crystal; space group; theory; result
AmO2(IO3)2; P21/c, No. 14; r2SCAN+rVV10; "number of electrons in occupied 6d states per Am atom 1.5; centroid of the occupied Am 6d PDOS (E_VBM = 0) -3.42 eV; number of electrons in occupied 5f states per Am atom 5.9; centroid of the occupied Am 5f PDOS (E_VBM = 0) -1.40 eV; number of electrons in occupied 5p states per I atom 2.2; centroid of the occupied I 5p PDOS (E_VBM = 0) -4.84 eV"
LiAuCm4O8; Cmmm, No. 65; DFT-r2SCAN; "number of electrons in occupied 5d states per Au atom 8.7; centroid of the occupied Au 5d PDOS (E_VBM = 0) -5.47 eV; Cm 6d orbital occupancy per atom 1.2; occupied Cm 6d band center relative to the VBM -3.58 eV; Cm 5f orbital occupancy per atom 7.1; occupied Cm 5f band center relative to the VBM -1.30 eV"
Ca2BiSb2; P4/mbm; r2SCAN+rVV10; "number of electrons in occupied 6s states per Bi atom 1.9; normalized first moment of the occupied Bi 6s projected density of states about EF -10.70 eV; number of electrons in occupied 6p states per Bi atom 3.3; normalized first moment of the occupied Bi 6p projected density of states about EF -2.52 eV; number of electrons in occupied 5s states per Sb atom 1.8; normalized first moment of the occupied Sb 5s projected density of states about EF -8.65 eV"
HgCdNiF6; P-31c, No. 163; r2SCAN+U; "number of electrons in occupied 2p states per F atom 5.7; centroid of the occupied F 2p PDOS (E_VBM = 0) -2.68 eV"
BiCrHfO6; P42nm, No. 102; r2SCAN+U; "number of electrons in occupied 6s states per Bi atom 1.0; centroid of the occupied Bi 6s PDOS (E_VBM = 0) -9.55 eV; number of electrons in occupied 6p states per Bi atom 1.1; centroid of the occupied Bi 6p PDOS (E_VBM = 0) -4.94 eV; number of electrons in occupied 3d states per Cr atom 4.0; centroid of the occupied Cr 3d PDOS (E_VBM = 0) -2.08 eV"
KAgNpBr6; P-31c, No. 163; r2SCAN+U; "number of electrons in occupied 3p states per K atom 6.0; centroid of the occupied K 3p PDOS (E_VBM = 0) -12.64 eV; number of electrons in occupied 4d states per Ag atom 9.9; centroid of the occupied Ag 4d PDOS (E_VBM = 0) -1.80 eV; number of electrons in occupied 6d states per Np atom 2.2; number of electrons in occupied 5f states per Np atom 3.8"
RbSO2F; P21/m; DFT-r2SCAN; "number of electrons in occupied 4p states per Rb atom 6.0; centroid of the occupied Rb 4p PDOS (E_VBM = 0) -8.41 eV; number of electrons in occupied 3p states per S atom 2.1; centroid of the occupied S 3p PDOS (E_VBM = 0) -4.96 eV; number of electrons in occupied 2p states per O atom 4.8; centroid of the occupied O 2p PDOS (E_VBM = 0) -2.86 eV"
Ti3Ni2Si4; C2/m, No. 12; DFT-r2SCAN; "number of electrons in occupied 3d states per Ti atom 3.0; normalized first moment of the occupied Ti 3d projected density of states about EF -2.14 eV; number of electrons in occupied 3d states per Ni atom 8.9; normalized first moment of the occupied Ni 3d projected density of states about EF -2.78 eV; number of electrons in occupied 3p states per Si atom 3.1; normalized first moment of the occupied Si 3p projected density of states about EF -4.26 eV"
Ba2PdAu4Ge3; P-4m2, No. 115; DFT-r2SCAN; "number of electrons in occupied 4s states per Ge atom 1.7; normalized first moment of the occupied Ge 4s projected density of states about EF -8.37 eV; number of electrons in occupied 4p states per Ge atom 3.2; normalized first moment of the occupied Ge 4p projected density of states about EF -2.95 eV"
C24H28I2N4Pd; P-1, No. 2; r2SCAN+rVV10; "number of electrons in occupied 2p states per C atom 2.8; centroid of the occupied C 2p PDOS (E_VBM = 0) -5.17 eV; number of electrons in occupied 5p states per I atom 5.4; centroid of the occupied I 5p PDOS (E_VBM = 0) -1.11 eV"
UAm2N4; Pbam; DFT-r2SCAN; "number of electrons in occupied 5f states per Am atom 6.3; normalized first moment of the occupied Am 5f projected density of states about EF -0.70 eV; number of electrons in occupied 2p states per N atom 3.7; normalized first moment of the occupied N 2p projected density of states about EF -2.85 eV"
GdRuO3; Pnma; DFT-r2SCAN; "number of electrons in occupied 2p states per O atom 4.9; centroid of the occupied O 2p PDOS (E_VBM = 0) -4.76 eV"
ordered Cs0.5Li0.5FeBr4; C2/m, No. 12; r2SCAN+U+rVV10; "number of electrons in occupied 5p states per Cs atom 6.0; centroid of the occupied Cs 5p PDOS (E_VBM = 0) -6.75 eV; number of electrons in occupied 3d states per Fe atom 5.9; centroid of the occupied Fe 3d PDOS (E_VBM = 0) -5.52 eV; number of electrons in occupied 4p states per Br atom 5.5; centroid of the occupied Br 4p PDOS (E_VBM = 0) -1.46 eV"
Sc4BBi2; I4/mmm, No. 139; DFT-r2SCAN; "number of electrons in occupied 6p states per Bi atom 4.0; normalized first moment of the occupied Bi 6p projected density of states about EF -3.18 eV"
Sc3Ni2Ga; P4/mmm, No. 123; DFT-r2SCAN; "number of electrons in occupied 4p states per Ga atom 2.5; normalized first moment of the occupied Ga 4p projected density of states about EF -2.49 eV"
Fr4TcO5; I4, No. 79; DFT-r2SCAN; "number of electrons in occupied 4d states per Tc atom 4.4; centroid of the occupied Tc 4d PDOS (E_VBM = 0) -5.73 eV; number of electrons in occupied 2p states per O atom 5.0; centroid of the occupied O 2p PDOS (E_VBM = 0) -3.79 eV"
Li3CuZr2S6; C2/m, No. 12; DFT-r2SCAN; "number of electrons in occupied 3d states per Cu atom 9.8; centroid of the occupied Cu 3d PDOS (E_VBM = 0) -1.27 eV; number of electrons in occupied 4d states per Zr atom 2.6; number of electrons in occupied 3p states per S atom 4.9; centroid of the occupied S 3p PDOS (E_VBM = 0) -3.41 eV"
Ti2Co4GaGe; R-3m, No. 166; DFT-r2SCAN; "number of electrons in occupied 4p states per Ga atom 2.8; normalized first moment of the occupied Ga 4p projected density of states about EF -3.61 eV; number of electrons in occupied 4s states per Ge atom 1.4; normalized first moment of the occupied Ge 4s projected density of states about EF -10.12 eV; number of electrons in occupied 4p states per Ge atom 3.3; normalized first moment of the occupied Ge 4p projected density of states about EF -4.43 eV"
La5In3Br; P63/mcm; DFT-r2SCAN; "number of electrons in occupied 5d states per La atom 2.0; normalized first moment of the occupied La 5d projected density of states about EF -1.50 eV; number of electrons in occupied 4f states per La atom 0.1; normalized first moment of the occupied La 4f projected density of states about EF -0.91 eV; number of electrons in occupied 5s states per In atom 1.2; normalized first moment of the occupied In 5s projected density of states about EF -5.04 eV"
Zr8C3ON4; R-3m, No. 166; DFT-r2SCAN; "number of electrons in occupied 4d states per Zr atom 2.6; normalized first moment of the occupied Zr 4d projected density of states about EF -4.05 eV; number of electrons in occupied 2p states per C atom 3.3; normalized first moment of the occupied C 2p projected density of states about EF -3.59 eV; number of electrons in occupied 2p states per O atom 4.9; normalized first moment of the occupied O 2p projected density of states about EF -6.76 eV"
Ti2Co3In; P4/mmm, No. 123; DFT-r2SCAN; "number of electrons in occupied 5p states per In atom 2.6; normalized first moment of the occupied In 5p projected density of states about EF -3.75 eV"
SmAlGe; I41md, No. 109; DFT-r2SCAN; "number of electrons in occupied 4p states per Ge atom 3.1; normalized first moment of the occupied Ge 4p projected density of states about EF -3.62 eV"
C14H10F4N2O4; P-1, No. 2; r2SCAN+rVV10; "number of electrons in occupied 2p states per N atom 3.4; centroid of the occupied N 2p PDOS (E_VBM = 0) -4.11 eV; number of electrons in occupied 2p states per F atom 5.2; centroid of the occupied F 2p PDOS (E_VBM = 0) -5.82 eV"
MgIn14Bi; Amm2, No. 38; DFT-r2SCAN; "number of electrons in occupied 6p states per Bi atom 3.3; normalized first moment of the occupied Bi 6p projected density of states about EF -2.78 eV"
La3Pt8Al; R3m, No. 160; DFT-r2SCAN; "number of electrons in occupied 5d states per La atom 2.2; normalized first moment of the occupied La 5d projected density of states about EF -3.43 eV; number of electrons in occupied 4f states per La atom 0.2; normalized first moment of the occupied La 4f projected density of states about EF -2.57 eV; number of electrons in occupied 5d states per Pt atom 8.9; normalized first moment of the occupied Pt 5d projected density of states about EF -3.52 eV"
Nb3Fe; Pm-3n, No. 223; DFT-r2SCAN; "number of electrons in occupied 4d states per Nb atom 4.3; normalized first moment of the occupied Nb 4d projected density of states about EF -2.01 eV; number of electrons in occupied 3d states per Fe atom 6.6; normalized first moment of the occupied Fe 3d projected density of states about EF -2.49 eV"
SrPdBr5; C2/c, No. 15; r2SCAN+rVV10; "number of electrons in occupied 4d states per Pd atom 8.7; centroid of the occupied Pd 4d PDOS (E_VBM = 0) -3.38 eV; number of electrons in occupied 4p states per Br atom 5.4; centroid of the occupied Br 4p PDOS (E_VBM = 0) -2.57 eV"
BaAg8Al4; I4/mmm, No. 139; DFT-r2SCAN; "number of electrons in occupied 5p states per Ba atom 6.0; normalized first moment of the occupied Ba 5p projected density of states about EF -13.28 eV; number of electrons in occupied 4d states per Ag atom 9.8; normalized first moment of the occupied Ag 4d projected density of states about EF -5.18 eV; number of electrons in occupied 3p states per Al atom 2.8; normalized first moment of the occupied Al 3p projected density of states about EF -3.22 eV"
LaIn; P4/mmm, No. 123; DFT-r2SCAN; "number of electrons in occupied 5p states per In atom 2.0; normalized first moment of the occupied In 5p projected density of states about EF -1.41 eV"
CoPtTe4; P2/m, No. 10; r2SCAN+rVV10; "number of electrons in occupied 3d states per Co atom 8.0; normalized first moment of the occupied Co 3d projected density of states about EF -1.66 eV; number of electrons in occupied 5d states per Pt atom 8.9; normalized first moment of the occupied Pt 5d projected density of states about EF -4.05 eV; number of electrons in occupied 5s states per Te atom 1.9; normalized first moment of the occupied Te 5s projected density of states about EF -11.64 eV"
NbOF3; P-1, No. 2; r2SCAN+rVV10; "number of electrons in occupied 4d states per Nb atom 2.3; centroid of the occupied Nb 4d PDOS (E_VBM = 0) -3.33 eV; number of electrons in occupied 2p states per O atom 4.7; centroid of the occupied O 2p PDOS (E_VBM = 0) -1.57 eV; number of electrons in occupied 2p states per F atom 5.5; centroid of the occupied F 2p PDOS (E_VBM = 0) -2.23 eV"
NpBrCl2; Cc, No. 9; r2SCAN+U; "number of electrons in occupied 6d states per Np atom 1.6; number of electrons in occupied 5f states per Np atom 4.2; centroid of the occupied Np 5f PDOS (E_VBM = 0) -0.57 eV; number of electrons in occupied 4p states per Br atom 5.3; centroid of the occupied Br 4p PDOS (E_VBM = 0) -2.60 eV; number of electrons in occupied 3p states per Cl atom 5.4"